[r²SCAN] low-density amorphous InGaZnO4 (4.75 g/cm³), O atom (bonded to 2 In and 1 Ga; 2.93 Å from the defect) at interstitial H (charge -1; as H on metal; nearest metals In at 1.9 Å, In at 1.9 Å, Ga at 3.2 Å, Ga at 3.2 Å and Zn at 3.3 Å) (remark: not checked against measurements; a learned potential made the glass; usually not the lowest form at this charge; includes a lasting rearrangement of the glass; without the cell's charged background, about 0.2 eV higher per unit of positive charge; with the core hole its sign may differ): initial-state O 1s core-level binding energy shift relative to the O average in the defect-free film = -0.38 eV, initial-state O 1s core-level binding energy shift relative to the same atom in the defect-free structure = -0.25 eV